Simulation summary

TiO$_2$:Y,H (rutile, 2 Y_Ti + 2 H_i in 8 f.u.), lowest arrangement found, stress-free, space group Ima2, the ideal rutile cell's axes a ≤ b
functional: PBEsol on r2SCAN+rVV10 geometries
remark: not checked against measurements
mean Born dynamical charge of oxygen in the a direction: -2.70 e
mean Born charge of oxygen in the b direction: -2.70 e
mean Z*$_{cc}$(O): -2.99 e
mean Born dynamical charge of hydrogen in the a direction: 0.53 e
mean Born charge of hydrogen in the b direction: 0.53 e
mean Z*$_{cc}$(H): 0.38 e